| Formula | Case | Method | Remark | Energy of the molecule beside the bond before it reacts (relative to the free gas and the empty glass) [eV] |
|---|---|---|---|---|
| H-containing amorphous SiBCN (8 at.% H, simulated as Si28B24N54C8H10) | reaction Si-C + H2 → Si-H + H-C of one molecule with one Si-C bond, at one 1.77 Å bond picked for a low transition state and for a low product, with the attacked Si bonded to 2 N and 1 C, and the leaving C to 1 B and 2 Si at angles of 110° and 117° to the bond | PBE0-D3(BJ) on r2SCAN+rVV10 geometries | not checked against measurements; the glass is a bond-switching model; this glass's gap and easiest reactions may be those of defects | -0.16 |
| carbon-doped oxide (SiCOH) with one CH3 for every three Si (amorphous Si30C10O55H30 model) | reaction Si-CH3 + NH3 → Si-NH2 + CH4 of one molecule with one Si-CH3 bond, scission of one 1.84 Å bond chosen for its low-lying transition state, with 3 O and 1 C around the attacked silicon and 3 H and 1 Si around the leaving carbon, whose other bonds lie 107°, 113° and 114° from it | rev-vdW-DF2 on r2SCAN+rVV10 geometries | not checked against measurements; the glass is a bond-switching model | -0.04 |
| porous organosilicate glass (SiCOH) with two methyl groups to three Si (modelled as Si27C18O45H54) | reaction Si-CH3 + HCl → Si-Cl + CH4 of one molecule with one Si-CH3 bond, at one 1.84 Å bond picked for a low transition state, with the attacked Si bonded to O at 1.61, O at 1.63, O at 1.63 and C at 1.84 Å, and the leaving C to 3 H and 1 Si at angles of 111°, 111° and 112° to the bond | rev-vdW-DF2 on r2SCAN+rVV10 geometries | not checked against measurements; the glass is a bond-switching model | -0.43 |
| phosphosilicate glass with one P to eight Si (modelled as Si32P4O74) | reaction Si-O + H2O → Si-OH + H-O of one molecule with one Si-O bond, at one 1.63 Å bond picked for a low transition state, with the attacked Si bonded to 4 O, and the leaving O to 2 Si at an angle of 126° to the bond | r2SCAN+rVV10 | not checked against measurements; the glass is a bond-switching model | -0.41 |
| a-SiC:H with 42 at.% H (modeled as Si40C44H60) | reaction Si-CH3 + HCl → Si-Cl + CH4 of one molecule with one Si-CH3 bond, at a representative 1.89 Å Si–C bond, with the attacked Si coordinated by 4 C, and the leaving C by 3 H and 1 Si at 111°, 111° and 112° to that bond | r2SCAN+rVV10 | not checked against measurements; the glass is a bond-switching model | 0.70 |
| amorphous SiCN:H dielectric whose H atomic fraction is 39% (represented by Si36N22C28H54) | reaction Si-CH3 + NH3 → Si-NH2 + CH4 of one molecule with one Si-CH3 bond, one representative site, d(Si–C) = 1.87 Å, attacked Si bound to 2 N + 2 C, leaving C to 3 H + 1 Si, ∠Si–C–X = 107°, 111°, 115° | rev-vdW-DF2 on r2SCAN+rVV10 geometries | not checked against measurements; the glass is a bond-switching model; other bonds change too | 1.09 |
| vitreous TiO2 | reaction Ti-O + NH3 → Ti-NH2 + H-O of one molecule with one Ti-O bond, local geometry of one site selected for a low transition state: Ti–O 1.78 Å, Ti–O–Ti 131°, 5 O nearest neighbours at the attacked Ti, 2 Ti at the leaving O | PBE0-D3(BJ) on r2SCAN+rVV10 geometries | not checked against measurements; a learned potential made the glass; the search is unsure in glasses with a metal | -0.58 |
| BPSG oxide with atomic ratios B/Si = 3/14 and P/Si = 2/14 (simulation cell Si28B6P4O75) | reaction Si-O + NH3 → Si-NH2 + H-O of one molecule with one Si-O bond, scissile bond 1.63 Å, one site picked for a low-lying TS, Si reaction center bound to 4 O, departing O bound to 1 P and 1 Si at 151° from the scissile bond | r2SCAN+rVV10 | not checked against measurements; the glass is a bond-switching model | -0.54 |
| vitreous SiO2 | reaction Si-O + H2O → Si-OH + H-O of one molecule with one Si-O bond, one typical bond, r = 1.63 Å, θ(Si–O–Si) = 142°, nearest neighbors of attacked Si: 4 O, of leaving O: 2 Si | r2SCAN on r2SCAN+rVV10 geometries | not checked against measurements; a learned potential made the glass | -0.28 |
| Si-rich a-SiN:H with 13 at.% H (Si52N56H16 model) | reaction Si-N + HF → Si-F + H-N of one molecule with one Si-N bond, one bond picked for low ETS, r = 1.78 Å, attacked Si coordination: 3 N + 1 Si, leaving N coordination: 3 Si at 103°/113° to the bond | r2SCAN on r2SCAN+rVV10 geometries | not checked against measurements; the glass is a bond-switching model | -0.39 |
| amorphous HfSiO4 | reaction Hf-O + NH3 → Hf-NH2 + H-O of one molecule with one Hf-O bond, at one 1.97 Å bond picked for a low transition state and for a low product, with the attacked Hf bonded to 6 O, and the leaving O to 2 Hf at an angle of 107° to the bond | PBE0-D3(BJ) on r2SCAN+rVV10 geometries | not checked against measurements; a learned potential made the glass; other bonds change too; the search is unsure in glasses with a metal | -1.76 |
| amorphous organosilicate dielectric (SiCOH) with a CH2 bridge fraction of 0.25 (model composition Si32C16O48H32) | reaction Si-O + HBr → Si-Br + H-O of one molecule with one Si-O bond, one typical bond, r = 1.6 Å, θ(Si–O–Si) = 158°, nearest neighbors of attacked Si: 4 O, of leaving O: 2 Si | PBE0-D3(BJ) on r2SCAN+rVV10 geometries | not checked against measurements; the glass is a bond-switching model | -0.43 |
| vitreous Si2N2O | reaction Si-O + NH3 → Si-NH2 + H-O of one molecule with one Si-O bond, one typical bond, r = 1.64 Å, θ(Si–O–Si) = 114°, nearest neighbors of attacked Si: 1 O and 3 N, of leaving O: 2 Si | PBE0-D3(BJ) on r2SCAN+rVV10 geometries | not checked against measurements; a learned potential made the glass; other bonds change too | 0.20 |
| hydrogenated amorphous silicon carbonitride (SiCN:H) with 21% H (modelled as Si46N32C26H28) | reaction Si-H + NH3 → Si-NH2 + H2 of one molecule with one Si-H bond, at one 1.49 Å bond picked for a low transition state, with the attacked Si bonded to 1 H and 3 C, and the leaving H to 1 Si | rev-vdW-DF2 on r2SCAN+rVV10 geometries | not checked against measurements; the glass is a bond-switching model; this glass's gap and easiest reactions may be those of defects | -0.34 |
| vitreous ZrSiO4 | reaction Si-O + H2O → Si-OH + H-O of one molecule with one Si-O bond, at one 1.62 Å bond selected for low product energy, attacked Si coordinated by 4 O, leaving O by 1 Si and 2 Zr, its other bonds at 90° and 171° to the breaking bond | r2SCAN+rVV10 | not checked against measurements; a learned potential made the glass; other bonds change too; the search is unsure in glasses with a metal | -0.77 |
| amorphous SiO2 with one OH group to six Si (modelled as Si36O75H6) | reaction Si-O + HCl → Si-Cl + H-O of one molecule with one Si-O bond, at one 1.61 Å bond picked for a low transition state, with the attacked Si bonded to 4 O, and the leaving O to 2 Si at an angle of 140° to the bond | PBE0-D3(BJ) on r2SCAN+rVV10 geometries | not checked against measurements; the glass is a bond-switching model | -0.46 |
| amorphous Al2O3 | reaction Al-O + H2S → Al-SH + H-O of one molecule with one Al-O bond, at one 1.88 Å bond picked for a low transition state and for a low product, with the attacked Al bonded to 5 O, and the leaving O to 3 Al at angles of 94° and 131° to the bond | r2SCAN on r2SCAN+rVV10 geometries | not checked against measurements; a learned potential made the glass; other bonds change too; the search is unsure in glasses with a metal | 0.90 |
| borosilicate glass with four B to 15 Si (modelled as Si30B8O72) | reaction B-O + HF → B-F + H-O of one molecule with one B-O bond, at one 1.36 Å bond picked as typical, with the attacked B bonded to 3 O, and the leaving O to 1 B and 1 Si at an angle of 145° to the bond | PBE0-D3(BJ) on r2SCAN+rVV10 geometries | not checked against measurements; the glass is a bond-switching model | -0.37 |
| fluorosilicate glass (SiOF) with 7% F (modelled as Si36F8O68) | reaction Si-F + H2O → Si-OH + HF of one molecule with one Si-F bond, at one 1.58 Å bond picked as typical, with the attacked Si bonded to F at 1.58, O at 1.60, O at 1.61 and O at 1.61 Å, and the leaving F to 1 Si | rev-vdW-DF2 on r2SCAN+rVV10 geometries | not checked against measurements; the glass is a bond-switching model | 0.13 |
| organosilicate glass (SiCOH) with CH3/Si = 1 (Si22C22O33H66 model) | reaction Si-CH3 + H2 → Si-H + CH4 of one molecule with one Si-CH3 bond, scission of one 1.86 Å bond chosen for its low-lying transition state, with 2 O and 2 C around the attacked silicon and 3 H and 1 Si around the leaving carbon, whose other bonds lie 110°, 111° and 112° from it | r2SCAN on r2SCAN+rVV10 geometries | not checked against measurements; the glass is a bond-switching model | 0.01 |
| amorphous Al2SiO5 | reaction Si-O + NH3 → Si-NH2 + H-O of one molecule with one Si-O bond, at one 1.61 Å bond picked as typical, with the attacked Si bonded to 4 O, and the leaving O to 1 Si and 1 Al at an angle of 150° to the bond | r2SCAN+rVV10 | not checked against measurements; a learned potential made the glass; other bonds change too; the search is unsure in glasses with a metal | 1.39 |
| amorphous CaMgSi2O6 | reaction Si-O + H2O → Si-OH + H-O of one molecule with one Si-O bond, at one 1.59 Å bond picked as typical, with the attacked Si bonded to 4 O, and the leaving O to 1 Si and 2 Ca at angles of 129° and 130° to the bond | PBE0-D3(BJ) on r2SCAN+rVV10 geometries | not checked against measurements; a learned potential made the glass; other bonds change too; the search is unsure in glasses with a metal | -0.91 |
| amorphous SiN:H network in which H makes up 20% of the atoms (Si44N62H26 cell) | reaction Si-H + NH3 → Si-NH2 + H2 of one molecule with one Si-H bond, cleavage of one 1.48 Å bond chosen for a low-lying transition state, the Si under attack having one H neighbor at 1.48 Å and three N at 1.78, 1.81 and 1.82 Å, the leaving H bonded to 1 Si | rev-vdW-DF2 on r2SCAN+rVV10 geometries | not checked against measurements; the glass is a bond-switching model | -0.64 |
| vitreous As2Se3 | reaction As-Se + H2O → As-OH + H-Se of one molecule with one As-Se bond, one typical bond, r = 2.5 Å, θ(As–Se–As) = 88°, nearest neighbors of attacked As: 3 Se, of leaving Se: 2 As | rev-vdW-DF2 on r2SCAN+rVV10 geometries | not checked against measurements; a learned potential made the glass | 0.07 |
| a-SiO_x with x = 1.75 (simulation cell: Si40O70) | reaction Si-Si + HF → Si-F + H-Si of one molecule with one Si-Si bond, at one representative 2.38 Å bond, attacked Si coordinated to 3 O and 1 Si, leaving Si coordinated to 3 O and 1 Si at 109°, 110° and 117° to that bond | PBE0-D3(BJ) on r2SCAN+rVV10 geometries | not checked against measurements; the glass is a bond-switching model | -0.30 |
| a-Si:H with 10 at.% H (H12Si108 model) | reaction Si-Si + HF → Si-F + H-Si of one molecule with one Si-Si bond, at one 2.43 Å bond picked for a low product, with the attacked Si bonded to 4 Si, and the leaving Si to 4 Si at angles of 62°, 91° and 119° to the bond | rev-vdW-DF2 on r2SCAN+rVV10 geometries | not checked against measurements; a learned potential made the glass; some cells of the glass have a lower form | 0.00 |
| a-SiO_x with x = 1.5 (simulation cell: Si44O66) | reaction Si-O + HF → Si-F + H-O of one molecule with one Si-O bond, one reaction site chosen for its low-lying saddle point, scissile bond 1.66 Å, target Si with a first shell of 3 O and 1 Si, leaving O shared by 2 Si at an angle of 121° | PBE0-D3(BJ) on r2SCAN+rVV10 geometries | not checked against measurements; the glass is a bond-switching model | -0.42 |